Computed values

Calculations on the etch step *ZnBr + *O + HBr(g) → *ZnBr-Br + *O-H, where Br is shared with Zn (HBr splitting its H-Br bond; once the site has reacted with 1 HBr) on bare (10-10) surface of wurtzite ZnO (1.34 nm² cell) with r2SCAN+rVV10 yield a ΔZPE_rxn (separated reactants → product) of 0.15 eV.

With rev-vdW-DF2, we obtain for one Ge atom adsorbed on θ-TaN(0001) with NH occupying every site of the next N layer (remark: the same calculation in r2SCAN+rVV10 missed its lab check on barriers; an idealized termination) a hopping diffusion barrier E_hop along the lowest-barrier direction of 0.435 eV.

With r2SCAN-D4//ωB97X-D3(BJ), we obtain for the reaction WF5(NiPr2)(g) + e⁻ → WF5⁻(g) + NiPr2(g) (remark: not checked against measurements) a thermochemical onset at 0 K of 1.04 eV.

Calculations on the reaction Si2H6* → 2 SiH3* on Si-terminated tetragonal MoSi2(112) precovered with 2.4 (CH3)3CN per nm² (1.65 nm² cell) with harmonic transition-state theory on r2SCAN+rVV10//rev-vdW-DF2 (remark: the same calculation in rev-vdW-DF2 missed its lab check on clean surfaces' barriers) yield a decadic logarithm of the forward rate coefficient in s⁻¹ at 200 °C of -2.3, a decadic logarithm of the forward rate coefficient in s⁻¹ at 300 °C of -0.1, a decadic logarithm of the forward rate coefficient in s⁻¹ at 400 °C of 1.5, a lg(k_rev/s⁻¹) at 300 °C, site-normalised, unit coverages of -5.0 and a log10 of the reactive uptake coefficient at 300 °C, excluding site blocking by the layer of -12.5.

Calculations on intralayer Ni interstitial in free-standing monolayer 2H-MoSe2 with HSE06 hybrid DFT (remark: the same atoms are lower as another defect; a charge is only barely stable; such values missed their lab check) yield a trap level Et − Ev (0/-) of 1.85 eV, a trap depth Ec − Et (0/-) of 0.13 eV and a charge-state transition energy E(0/-1) on the absolute vacuum scale of -3.87 eV.

Calculations on the 12 O atoms (those within 4 Å of the defect) at an O vacancy (charge 0; the missing O was bonded to 1 In and 2 Ga; nearest metals Ga at 1.4 Å, In at 1.7 Å, Ga at 2.6 Å, Ga at 3.5 Å and Ga at 3.5 Å) in indium gallium oxide (amorphous, 1 In per 5 Ga) with r2SCAN meta-GGA (remark: not checked against measurements; a learned potential made the glass; includes a lasting rearrangement of the glass) yield an average O 1s XPS binding-energy shift (initial-state approximation, referenced to the same atoms without the defect) of -0.06 eV.

Calculations on one adsorbed Ge atom on an Re(0001) substrate with transition-state theory on PBEsol with r2SCAN+rVV10's prefactor (remark: the same calculation in r2SCAN+rVV10 missed its lab check on barriers) yield a hopping rate per path in the easiest direction at 25 °C of 3.3e+09 s⁻¹, a hopping rate per path in the easiest direction at 100 °C of 1.2e+10 s⁻¹ and a hopping rate per path in the easiest direction at 250 °C of 5.5e+10 s⁻¹.

With HSE06 on r2SCAN geometries, we obtain for an O atom (bonded to 3 In and 1 Zn; 1.77 Å from the defect) at interstitial H (charge +1; as a hydroxyl; nearest metals Zn at 2.5 Å, Zn at 2.5 Å, Zn at 2.6 Å, In at 2.7 Å and In at 3.2 Å) in amorphous In-Ga-Zn-O (In:Ga:Zn = 2:1:3) (remark: such values missed their lab check; a learned potential made the glass; includes a lasting rearrangement of the glass) a nuclear quadrupole coupling constant C_Q of ¹⁷O of -1.76 MHz.

Calculations on O substituting for Te in ZnTe in F-43m (neutral, O relaxed off the site, 1e20 defects/cm³) with HSE06 (partly with r2SCAN force constants) + T-matrix and Boltzmann transport (remark: the same calculation in r2SCAN missed its lab check) yield a κL (300 K, defect mass perturbation only) of 14.6 W m-1 K-1 and a lattice thermal conductivity at 300 K with defect scattering from force-constant changes only of 7.76 W m-1 K-1.

With HISS + transition-state theory with a kT/h prefactor, we obtain for a Si dangling bond (backed by three O) near the interface of nitrided SiO2 on Si0.75Ge0.25(110) strained to Si (6.1 Å into the amorphous SiO2 from interface 1, total charge +1, reaction: Si-H + H on an anion → bare Si + H2) (remark: one path at one site in one model; the same calculation in HSE06 missed its lab check) a log10(kf/s⁻¹) with zero-point energy correction at 125 °C of 6.5, a log10(kf/s⁻¹) with zero-point energy correction at 400 °C of 9.3, a log10(k_reverse [s⁻¹]) at 125 °C, incl. ZPE of 10.3 and a log10(k_reverse [s⁻¹]) at 400 °C, incl. ZPE of 11.6.

With r2SCAN-D4/SMD//B3LYP-D4 with 12 explicit outer waters, we obtain for the aqueous-phase association [ReO3(OH)(H2O)] + H3PO4 ⇌ [ReO3(H2PO4)(H2O)2] (ligand, in any protonation state: phosphate) (remark: not checked against measurements, and ωB97M-V/SMD's mean absolute error on binding constants is 2.5 log units; a species may have a lower form) a decimal logarithm of the equilibrium constant K at 25 °C of -1.0.

Calculations on HfB2 in P6/mmm (AlB2-type structure, in tension along [0001], other stresses relaxed) with r2SCAN meta-GGA yield a transverse strain along [2-1-10] at 1% tensile strain of -0.2 %, a transverse strain along [2-1-10] at 2.5% tensile strain of -0.4 %, a transverse strain along [2-1-10] at 5% tensile strain of -0.8 %, a transverse strain along [2-1-10] at 7.5% tensile strain of -1.1 %, a transverse strain along [2-1-10] at 10% tensile strain of -1.5 % and a transverse strain along [2-1-10] at 12.5% tensile strain of -1.7 %.

With HSE06 on r2SCAN geometries, we obtain for a Ga atom (bonded to 5 O; to 4 O without the defect; 3.95 Å from the defect) at an O vacancy holding one H (charge +1; as H on metal; the missing O was bonded to 3 In and 1 Ga; nearest metals In at 2.1 Å, In at 2.3 Å, In at 2.3 Å, Ga at 2.4 Å and Ga at 3.7 Å) in amorphous In-Ga-Zn oxide (In:Ga:Zn = 3:2:1) (remark: such values missed their lab check; a learned potential made the glass) a quadrupole interaction constant C_Q of the ⁷¹Ga nucleus of -8.3 MHz.

Calculations on Mo((CH3)3CN)2Cl2 adsorbed on Mo(110) precovered with 3.4 C2H5 per nm² (1.75 nm² cell) with r2SCAN+rVV10//rev-vdW-DF2 (remark: the same calculation in rev-vdW-DF2 missed its lab check on clean surfaces; it may split as it lands) yield a surface binding energy of the adsorbate, Eb (negative if bound) of -4.51 eV.

Calculations on oxygen-deficient m-HfO2, S.G. P21/c, 3.12% of the oxygen sublattice vacant without charge compensation (clamped to the polar phase's (001) plane at -2% biaxial strain, in its own lowest orientation, Hf32O62 cell) with HSE06 on r2SCAN+rVV10 geometries (remark: not checked against measurements) yield a HOMO offset relative to the polar Pca2_1 film, with levels aligned at the anions of 0.45 eV and a CBM relative to the polar Pca21 film's CBM, anion-aligned of 0.16 eV.

Calculations on the pre-reaction complex of the gas-phase protolysis InCl3 + HN(CH3)2 → In(N(CH3)2)Cl2 + HCl (singlet) with r2SCAN-D4//ωB97X-D3(BJ) (remark: not checked against measurements) yield a ΔH_298 with respect to the isolated reactants of -143.9 kJ mol⁻¹.

Calculations on N substituting for O near the a-Al2O3/a-In3GaZn2O8 interface (0.1 Å into the amorphous In3GaZn2O8 from interface 1, at a site bonded to 1 Al + 1 Ga + 1 In) with HSE06 hybrid DFT (remark: one site in one model; its depth differs with its charge; this method missed its lab check) yield an isotropic part of the 14N hyperfine tensor at the atom with the largest spin, charge state +4 of 15.2 MHz.

Calculations on the TiN/o-Hf0.5Zr0.5O2/TiN stack in short circuit ((001)-oriented Pca2_1 film, Ti-terminated (111) electrodes) (8 cation planes thick, ordered alloy, rock-salt TiN strained to fit the film, abrupt single-domain model, polarization counted from cubic fluorite, with W in place of all the outermost cations and 1 O added for each outermost cation at its top interface) with LDA on r2SCAN+rVV10 geometries (remark: not checked against measurements; sensitive to spin; such voltages were far off in lab checks, mostly with the wrong sign) yield a Vbi at D = 0 (top electron barrier minus bottom) of 1.50 V.

With HSE06 on r2SCAN+rVV10 geometries, we obtain for wurtzite-phase Al0.75Sc0.25N in which 2.08% vacancies on the cation sublattice are compensated by 2.08% vacancies on the nitrogen sublattice (stress-free, one quasi-random Al35Sc12N47 cell, lowest unconstrained path found for polarization reversal in 48 formula units) a computed band gap Eg (at the transition state) of 2.8 eV.

Calculations on a Ga atom (bonded to 5 O; to 4 O without the defect; 3.84 Å from the defect) at an O vacancy (charge +2; the missing O was bonded to 1 In, 2 Ga and 1 Zn; nearest metals In at 2.2 Å, Ga at 2.3 Å, Ga at 2.3 Å, Zn at 2.4 Å and Ga at 3.2 Å) in amorphous In-Ga-Zn oxide (In:Ga:Zn = 1:2:1) with LAK on r2SCAN geometries (remark: such values missed their lab check; a learned potential made the glass; includes a lasting rearrangement of the glass) yield a quadrupole interaction constant C_Q of the ⁷¹Ga nucleus of -7.3 MHz.

With HSE06 hybrid DFT, we obtain for vacant Ga site near the interface of pseudomorphic Al0.5Ga0.5N on GaN(0001) (6.2 Å into the GaN from interface 1, the Ga face, (0001), of GaN against Al0.5Ga0.5N, at a site bonded to 4 N) (remark: one site in one model; this method missed its lab check) an isotropic part of the 14N hyperfine tensor at the atom with the largest spin, charge state 0 of 12.4 MHz.

With TASK on r2SCAN geometries, we obtain for ZnSe (F-43m) with Al replacing 1.56% of the Zn atoms (3.4×10²⁰ cm⁻³) (periodic array of neutral dopants, at the undoped r2SCAN lattice, no spin-orbit coupling) (remark: not checked against measurements) an EF − EC of 0.763 eV.

Calculations on the gas-phase protonolysis Al(CH3CH(CH3)O)(CH3)2 + CH3SH → Al(CH3CH(CH3)O)(CH3S)(CH3) + CH4 with PW6B95-D3(BJ)//ωB97X-D3(BJ) (remark: the same calculation in ωB97M-V missed its lab check on activation energies) yield an activation enthalpy at 298 K relative to the separated reactants on the singlet surface of 19.3 kJ mol⁻¹.

Calculations on an added Mg atom in a-SiCN:H (H content 21 at.%) (charge 0, mean over cells) with r2SCAN meta-GGA (remark: the glass is a bond-switching model) yield an atoms-in-molecules charge of Mg at the migration TS of 1.70 e, a M_tot at the migration TS of 0.0 μ_B, a distance from Mg to its nearest atom at the transition state of migration of 1.92 Å and a strain energy of the amorphous host at the migration saddle point of 3.54 eV.

Calculations on a C atom (bonded to 3 H and N; one of 8 alike) of intact adsorbed Zr(NMe2)4 on bare RuAl(110) (coverage 1.00 per nm²) with r2SCAN ΔSCF on r2SCAN+rVV10 geometries (remark: not checked against measurements) yield a core-level C 1s binding-energy shift (relative to C bonded to 3 H and N in gaseous Zr(NMe2)4, a mean over 8 such atoms, after adding the adsorbate-free surface's work function) of -0.68 eV, an initial-state part of the C 1s shift (relative to C bonded to 3 H and N in gaseous Zr(NMe2)4, a mean over 8 such atoms, after adding the adsorbate-free surface's work function) of 1.52 eV and a final-state (screening) part of the C 1s shift (relative to C bonded to 3 H and N in gaseous Zr(NMe2)4, a mean over 8 such atoms, after adding the adsorbate-free surface's work function) of -2.20 eV.

With transition-state theory with Eckart tunneling on PW6B95-D3(BJ)//ωB97X-D3(BJ), we obtain for the gas-phase oxygen atom transfer (OAT) reaction of Rh(CH2CHCH2)(CO)2 with N2O forming RhO(CH2CHCH2)(CO)2 and N2 (remark: the same calculation in ωB97M-V missed its lab check on rates; part of the path wasn't followed, so the barrier may be higher; a far lower saddle may exist) a common logarithm of the high-pressure limiting rate coefficient in cm³ molecule⁻¹ s⁻¹ at 100 °C of -39.3, a common logarithm of the high-pressure limiting rate coefficient in cm³ molecule⁻¹ s⁻¹ at 200 °C of -33.7, a common logarithm of the high-pressure limiting rate coefficient in cm³ molecule⁻¹ s⁻¹ at 300 °C of -30.0 and a common logarithm of the high-pressure limiting rate coefficient in cm³ molecule⁻¹ s⁻¹ at 400 °C of -27.4.

Calculations on the reaction SiH2I2* → SiHI2* + H* on Si-terminated Mo3Si(110) precovered with 3.0 CO per nm² (1.35 nm² cell) with rev-vdW-DF2 (remark: this method missed its lab check on clean surfaces' barriers; it may split as it lands) yield an activation energy from the adsorbed reactant of 0.12 eV.

Calculations on Si–Si bond breaking by F⁻ attack on Si(SiH3)(OH)2-SiH3 in water (cluster model for Si) (no further explicit waters, etchant at 1 mol/L, associative path) with LC-ωPBE-D3(BJ)/SMD//B3LYP-D4 (remark: this method missed its lab check; with so few waters the separated reactants lie too high, so the etchant seems too reactive) yield a Gibbs free energy of association of the separated reactants into the reactant complex at 25 °C of -36.6 kJ mol⁻¹, a G_rel of the 1st TS (forming Si–F bond, 25 °C, zero at separated reactants) of -14.8 kJ mol⁻¹, a relative free energy ΔG of the adduct IM1 at 25 °C (separated reactants taken as zero) of -39.5 kJ mol⁻¹, a Gibbs free energy ΔG at 25 °C of the second transition state, in which the Si–Si bond breaks, referenced to infinitely separated reactants of -22.9 kJ mol⁻¹, a free energy of intermediate 2, with the bond cleaved and a new group on the centre, relative to the isolated reactants at 25 °C of -33.0 kJ mol⁻¹ and a ΔG‡ for H transfer via TS3 measured from the separated reactants at 25 °C of -31.8 kJ mol⁻¹.

With r2SCAN with a full core hole, we obtain for an O atom (neighbours Ga at 1.85 Å (which has 4 O), Ga at 1.86 Å (4 O), In at 2.13 Å (5 O); 3.92 Å from the defect) at an O vacancy (charge 0; the missing O was bonded to 1 In and 3 Ga; nearest metals In at 1.8 Å, Ga at 2.0 Å, Ga at 2.3 Å, Ga at 2.3 Å and Zn at 3.5 Å) in amorphous In-Ga-Zn oxide (In:Ga:Zn = 2:3:1) (1 eV broadening, energy scale calibrated to ZnO's measured peak) (remark: such values missed their lab check; a learned potential made the glass) a photon energy at which the O K-edge absorption cross section first reaches 0.25 Mb of 532.69 eV, an O K-edge absorption centroid position in the 528–548 eV window of 538.45 eV, a 1st peak energy in O K-XANES (of 2 peaks) of 534.4 eV and an O K-edge absorption peak energy (2nd of 2 peaks) of 536.7 eV.

With ωB97M-V//r2SCAN+rVV10, we obtain for the reaction In* + 3 F* + NMe3(g) → In vacancy + InF3(NMe3)(g) at a top In atom (originally bonded to 6 F) on InF3(01-12) surface (1.17 nm² cell) (remark: not checked against measurements) an overall reaction energy, normalised to the number of atoms removed of 3.12 eV.

With LDA + Kubo-Greenwood on PBEsol geometries, we obtain for random substitution of silicon by vanadium in V3Si in Pm-3n (6.2 per 100 lattice sites, or 25% of the Si sites, atoms at rest, averaged over directions) (remark: may be somewhat high, as the method gives the perfect crystal a resistivity too) a residual resistivity ρ0 of 70.9 μΩ cm and a concentration-normalised residual resistivity of the defects of 11 μΩ cm per % of sites.

With r2SCAN on HSE06 geometries, we obtain for Ag substituting for Hf in monoclinic HfO2 (charge 0, spin 1/2, about C1 symmetry, nucleus: O with 3 Hf at 2.07 to 2.15 Å, 2.68 Å from the atom with the most spin) (remark: in a test radical the isotropic part was over 25% off the all-electron value) a ¹⁷O isotropic hyperfine coupling constant of -5.02 MHz and an axial component of the ¹⁷O hyperfine tensor, (A∥ − A_iso)/2 of -5.20 MHz.